Sc3Rh2Al [P4/mmm] by DFT (PBEsol) → DOS within ~0.4 eV of E_F 0.503 states/eV per atom
Sc4Ru2NiGa [R-3m, no. 166], substitutional titanium impurity at the scandium site (next to 3 Ga, 1 Ni, 4 Ru and 6 Sc), 1 out of 16 by DFT (PBEsol) → DOS within ~0.4 eV of E_F 0.550 states/eV per atom
Ni3Ti-type TiPd3, substitutional gold impurity at the titanium site (site 2 of 2), 1 out of 12 by hybrid DFT (HSE06) → DOS within ~0.4 eV of E_F 0.176 states/eV per atom
Ti3B4 [C2/m, no. 12], substitutional gold impurity at the titanium site (7-fold site), 1 out of 15 by optB88-vdW → DOS within ~0.4 eV of E_F 0.368 states/eV per atom
VSi2 [P3212, no. 153], substitutional lead impurity at the vanadium site, 1 out of 9 by DFT (PBEsol) → DOS within ~0.4 eV of E_F 0.444 states/eV per atom
spinel CdIn2Se4 [Fd-3m, no. 227] by DFT (PBEsol) (remark: doubtful: the average over energy may be far from the value at the Fermi level itself, and can even change the other way) → DOS within ~0.4 eV of E_F 0.260 states/eV per atom
V5Mo [P-3m1, no. 164], neutral vanadium-on-molybdenum antisite, simulation box of 36 atoms by DFT (PBEsol) → DOS within ~0.4 eV of E_F 1.427 states/eV per atom
Pd2AgSe4 [I41/amd, no. 141], substitutional copper impurity at the silver site, 1 out of 4 by DFT (PBEsol) → DOS within ~0.4 eV of E_F 0.484 states/eV per atom
BaRh2Ge2 [I4/mmm, no. 139], substitutional arsenic impurity at the germanium site, with 25% arsenic by HSE12s → DOS within ~0.4 eV of E_F 0.299 states/eV per atom
AlB2-type MgB2 [P6/mmm, no. 191], substitutional tin impurity at the magnesium site, 1 out of 24 by vdW-DF-cx → DOS within ~0.4 eV of E_F 0.221 states/eV per atom
Ti4V2PdAu [Pm, no. 6] by DFT (r2SCAN) → DOS within ~0.4 eV of E_F 0.937 states/eV per atom, mixing energy relative to Ti2VAu and Ti2VPd in the Ama2 structure -0.148 meV atom⁻¹
MgLa2Ni4Ge3 [P-4m2, no. 115], neutral nickel-on-lanthanum antisite, simulation box of 30 atoms by BEEF-vdW → DOS within ~0.4 eV of E_F 0.703 states/eV per atom
Y3RuAl3Sn2 [P31m] by r²SCAN+rVV10+SOC → DOS within ~0.4 eV of E_F 0.313 states/eV per atom
Ni5AlSe2, neutral Se-on-Ni antisite (10-fold site) in a sheet, 32-atom cell by DFT (r2SCAN) → DOS within ~0.4 eV of E_F 0.541 states/eV per atom
Ni5InSn2 [Cmmm] by hybrid DFT (HSE06) → DOS within ~0.4 eV of E_F 0.396 states/eV per atom, mixing energy relative to Ni5In3 and Ni5Sn3 in the Cmmm structure -1.549 meV atom⁻¹
Pd4CuNiIn6 [I4/mmm, no. 139] by hybrid DFT (HSE06) → DOS within ~0.4 eV of E_F 0.229 states/eV per atom, maximum zone-centre phonon frequency ω_max of the modelled cell 168.9 1/cm, mixing energy relative to Pd2CuIn3 and Pd2NiIn3 in the P4/mmm structure -0.345 meV atom⁻¹
CaY3In8 [R3m, no. 160] by DFT (PBEsol) → DOS within ~0.4 eV of E_F 0.556 states/eV per atom
CoNiSi [Pnma] by DFT (PBEsol) → DOS within ~0.4 eV of E_F 0.789 states/eV per atom
TiGaF6 [R-3, no. 148], neutral interstitial copper, simulation box of 32 atoms by DFT (PBEsol) → DOS within ~0.4 eV of E_F 0.313 states/eV per atom, spin polarisation near the Fermi level 95.34 %, net spin magnetisation per cell 3 μB, maximum atom-resolved spin moment 0.687 μB
Ti4CrCN4 [R3m, no. 160], neutral carbon-site vacancy, simulation box of 40 atoms by r²SCAN+rVV10 → DOS within ~0.4 eV of E_F 0.360 states/eV per atom, spin polarisation near the Fermi level -2.65 %, net spin magnetisation per cell 9.342 μB, maximum atom-resolved spin moment 2.433 μB
Ti4Co7Ge6 [Im-3m, no. 229] by SCAN+rVV10 → DOS within ~0.4 eV of E_F 0.733 states/eV per atom
La3In3Ga [P-1, no. 2], neutral indium-on-gallium antisite, simulation box of 28 atoms by DFT (r2SCAN) → DOS within ~0.4 eV of E_F 0.782 states/eV per atom
BaAg2Sn2 [Fmmm, no. 69] by DFT (PBEsol) → DOS within ~0.4 eV of E_F 0.392 states/eV per atom
In3Al2GaN5As [Cm, no. 8] by DFT (PBEsol) → DOS within ~0.4 eV of E_F 0.091 states/eV per atom, mixing energy relative to In3Ga3N5As and In3Al3N5As in the Cm structure -10.44 meV atom⁻¹
Sc4Au3In [R-3m, no. 166], neutral gold-site vacancy (14-fold site), simulation box of 32 atoms by OFR2 → DOS within ~0.4 eV of E_F 0.798 states/eV per atom
MoNi9Ga2 [P4/mmm, no. 123], neutral gallium-on-molybdenum antisite, simulation box of 48 atoms by rev-vdW-DF2 → DOS within ~0.4 eV of E_F 0.811 states/eV per atom
Hf3Cu4Si2 [P-62m, no. 189] by r²SCAN-L → DOS within ~0.4 eV of E_F 0.337 states/eV per atom
Ba3CaGa3 [P63/mmc, no. 194], neutral gallium interstitial, simulation box of 42 atoms by DFT (PBEsol) → DOS within ~0.4 eV of E_F 0.595 states/eV per atom
HfTi3Mo4C8 [P-1, no. 2] by TM → DOS within ~0.4 eV of E_F 0.328 states/eV per atom
Ca2AgZn3Sn4 [C222, no. 21], substitutional germanium impurity at the tin site (site 2 of 3), 1 out of 12 by DFT (LDA) → DOS within ~0.4 eV of E_F 0.242 states/eV per atom
HfTaSn2S8 [C2/m, no. 12], substitutional aluminum impurity at the tin site, 1 out of 4 by HSE03 → DOS within ~0.4 eV of E_F 0.239 states/eV per atom
ScCu2Al3 [P6/mmm, no. 191] by DFT (PBEsol) → DOS within ~0.4 eV of E_F 0.309 states/eV per atom